r2SCAN predicts that orthorhombic Li2Ce2Ge3 (space group No. 63) has a (ρλ)_max (worst transport axis) of 146 ×10⁻¹⁶ Ω m².

r2SCAN predicts that tetragonal Pd5Pt4Ga4 (space group No. 87) has a (ρλ)_max (worst transport axis) of 16.4 ×10⁻¹⁶ Ω m².

r2SCAN+U predicts that orthorhombic NiPdO3 (space group No. 44) has a (ρλ)_max (worst transport axis) of 826 ×10⁻¹⁶ Ω m².

r2SCAN gives Mg8PdBi2 (space group C2/m) a (ρλ)_max (worst transport axis) of 52.3 ×10⁻¹⁶ Ω m².

r2SCAN predicts that monoclinic Ti3Ni3PdAs4 (space group No. 6) has a (ρλ)_max (worst transport axis) of 134 ×10⁻¹⁶ Ω m².

r2SCAN gives tetragonal Pd5HgAs (space group No. 123) a (ρλ)_max (worst transport axis) of 15.7 ×10⁻¹⁶ Ω m².

r2SCAN gives monoclinic SrAlSn3 (space group No. 12) a (ρλ)_max (worst transport axis) of 55.7 ×10⁻¹⁶ Ω m².

r2SCAN predicts that Ca3Cu2Ge3 (space group Cmcm) has a (ρλ)_max (worst transport axis) of 39.9 ×10⁻¹⁶ Ω m².

r2SCAN predicts that tetragonal MoPd12In3 (space group No. 123) has a (ρλ)_max (worst transport axis) of 52.7 ×10⁻¹⁶ Ω m² and a transport spin polarisation of 1 %.

r2SCAN predicts that tetragonal YIn8 (space group No. 139) has a (ρλ)_max (worst transport axis) of 15.9 ×10⁻¹⁶ Ω m².

r2SCAN gives Ba3Ag2Ga4 (space group C2/m) a (ρλ)_max (worst transport axis) of 81.8 ×10⁻¹⁶ Ω m².

r2SCAN gives hexagonal Hf4GaC2Bi (space group No. 187) a (ρλ)_max (worst transport axis) of 81.3 ×10⁻¹⁶ Ω m².